We ran PET-OMat-S (machine-learned potential) on Si5C3Ge2 (Cm, #8) (+3.6% [001] uniaxial strain) and found that its V/N is 14.5 Å^3/atom.